Q: What does r²SCAN+rVV10 give for Cmcm ZrSi2(010) on Fm-3m BaS(100) (remark: this method failed a lab check: work of separation)?
A: The work of separation is 1.01 J/m2.

Task: estimate the r²SCAN+rVV10 result for titanium trialuminide (112)/c-BN(110) (remark: this method failed a lab check: work of separation).
Answer: work of separation 1.93 J/m2

Task: estimate the r²SCAN+rVV10 result for scandium diboride (0001)/GST124(0001) (remark: this method failed a lab check: work of separation).
Answer: work of separation 1.85 J/m2

Q: What does r²SCAN+rVV10 give for PtAl(110)/aluminum antimonide (110) (remark: this method failed a lab check: work of separation)?
A: The work of separation is 1.87 J/m2.

Q: What does r²SCAN+rVV10 give for beryllium oxide (0001)A/lithium oxide (111)?
A: The work of separation is 1.45 J/m2, the shortest film–substrate distance is 1.71 Å and the interface dipole Δ is 1.74 eV.

Task: estimate the r²SCAN+rVV10 result for Fm-3m LiI(100) on Pbam PbZrO3(001).
Answer: work of separation 0.905 J/m2, shortest film–substrate distance 2.01 Å and interface dipole Δ 1.30 eV

Task: estimate the r²SCAN+rVV10 result for Fm-3m SrF2(110) on Pnma LaYO3(100).
Answer: work of separation 1.01 J/m2, shortest film–substrate distance 2.30 Å and interface dipole Δ -2.22 eV

Task: estimate the r²SCAN+rVV10 result for P63/mmc La(0001) on Fm-3m CaO(100) (remark: this method failed a lab check: work of separation).
Answer: work of separation 0.749 J/m2

Task: estimate the r²SCAN+rVV10 result for Ti3AlN(110)/aluminum fluoride (11-20) (remark: this method failed a lab check: work of separation).
Answer: work of separation 1.42 J/m2

Task: estimate the r²SCAN+rVV10 result for calcium fluoride (111)/gallium selenide (0001) [P6_3/mmc].
Answer: work of separation 0.311 J/m2, shortest film–substrate distance 3.36 Å and interface dipole Δ 0.361 eV

Q: What does r²SCAN+rVV10 give for Sc5Si3(10-10)/nickel ferrite (100) [spinel (110)] (remark: this method failed a lab check: work of separation)?
A: The work of separation is 3.82 J/m2.

Task: estimate the r²SCAN+rVV10 result for Fm-3m Co2MnSi(110) on Pnma CaZrO3(100) (remark: this method failed a lab check: work of separation).
Answer: work of separation 1.59 J/m2

Q: What does r²SCAN+rVV10 give for FeCo(110)/yttrium disilicate (110) (remark: this method failed a lab check: work of separation)?
A: The work of separation is 1.13 J/m2.

Q: What does r²SCAN+rVV10 give for titanium carbide (100)/tetragonal molybdenum dioxide (001)?
A: The work of separation is 1.90 J/m2, the shortest film–substrate distance is 1.95 Å and the Φ(TiC) − Φ(MoO2) is 0.221 eV.

Q: What does r²SCAN+rVV10 give for chromium aluminum carbide (0001)/magnesium oxide (100) (remark: this method failed a lab check: work of separation)?
A: The work of separation is 1.14 J/m2.

Q: What does r²SCAN+rVV10 give for tetragonal germanium dioxide (110)/gallium arsenide (110)?
A: The work of separation is 0.666 J/m2, the shortest film–substrate distance is 1.90 Å and the interface dipole Δ is 1.90 eV.

Q: What does r²SCAN+rVV10 give for CaO2H2(0001)/BaPdS2(110)?
A: The work of separation is 0.526 J/m2, the shortest film–substrate distance is 2.02 Å and the interface dipole Δ is -1.20 eV.

Q: What does r²SCAN+rVV10 give for R-3m NaScO2(10-14) on I4/mmm Ca4P2O(001)?
A: The work of separation is 0.724 J/m2, the shortest film–substrate distance is 2.31 Å and the interface dipole Δ is -0.927 eV.

Task: estimate the r²SCAN+rVV10 result for strontium hafnate (010)/nickel oxide (100).
Answer: work of separation 2.40 J/m2, shortest film–substrate distance 2.07 Å and interface dipole Δ -0.509 eV

Q: What does r²SCAN+rVV10 give for hexagonal gallium nitride (11-20)/4H silicon carbide (11-20), fit 2?
A: The work of separation is 4.73 J/m2, the shortest film–substrate distance is 1.79 Å and the interface dipole Δ is -1.05 eV.

Q: What does r²SCAN+rVV10 give for sodium chloride (110)/ceria(110)?
A: The work of separation is 0.969 J/m2, the shortest film–substrate distance is 2.36 Å and the interface dipole Δ is 1.86 eV.

Task: estimate the r²SCAN+rVV10 result for 6H silicon carbide (0001)B/zinc germanium nitride (100).
Answer: work of separation 2.94 J/m2, shortest film–substrate distance 1.67 Å and interface dipole Δ 0.0294 eV

Task: estimate the r²SCAN+rVV10 result for lanthanum oxysulfide (01-11)/BST50(110) [perovskite (100)].
Answer: work of separation 1.32 J/m2, shortest film–substrate distance 1.87 Å and interface dipole Δ -0.432 eV

Task: estimate the r²SCAN+rVV10 result for sodium fluoride (100)/RbLaSe2(0001), fit 2.
Answer: work of separation 0.153 J/m2, shortest film–substrate distance 2.80 Å and interface dipole Δ 0.0730 eV

Q: What does r²SCAN+rVV10 give for tungsten disulfide (0001)/potassium magnesium hydride (110)?
A: The work of separation is 0.241 J/m2, the shortest film–substrate distance is 2.78 Å and the interface dipole Δ is -0.00607 eV.

Q: What does r²SCAN+rVV10 give for lithium peroxide (10-12)/lead selenide (100)?
A: The work of separation is 0.709 J/m2, the shortest film–substrate distance is 2.46 Å and the interface dipole Δ is -0.365 eV.

Q: What does r²SCAN+rVV10 give for sodium fluoride (100)/magnesium silicon nitride (010), fit 2?
A: The work of separation is 0.561 J/m2, the shortest film–substrate distance is 1.97 Å and the interface dipole Δ is -1.53 eV.

Task: estimate the r²SCAN+rVV10 result for ScPd3(100)/strontium titanate (100) (remark: this method failed a lab check: work of separation).
Answer: work of separation 2.01 J/m2

Q: What does r²SCAN+rVV10 give for I41/amd SrCu2O2(100) on 4H SiC(11-20)?
A: The work of separation is 2.63 J/m2, the shortest film–substrate distance is 1.69 Å and the interface dipole Δ is -2.71 eV.

Task: estimate the r²SCAN+rVV10 result for beryllium oxide (0001)A/neodymium gallate (110).
Answer: work of separation 2.58 J/m2, shortest film–substrate distance 1.51 Å and interface dipole Δ -1.17 eV

Task: estimate the r²SCAN+rVV10 result for the baddeleyite-type hafnium oxide (−111)–hafnium(0001) interface (remark: this method failed a lab check: a work of adhesion's change between two substrates).
Answer: work of separation 2.38 J/m2, adhesion work (no more than twice the surface energy of the metal) 2.38 J/m2 and wetting angle 84.3 deg

Task: estimate the r²SCAN+rVV10 result for the yttrium orthoaluminate (100)–nickel(001) interface (remark: this method failed a lab check: a work of adhesion's change between two substrates).
Answer: work of separation 1.84 J/m2, adhesion work (no more than twice the surface energy of the metal) 1.84 J/m2 and wetting angle 112 deg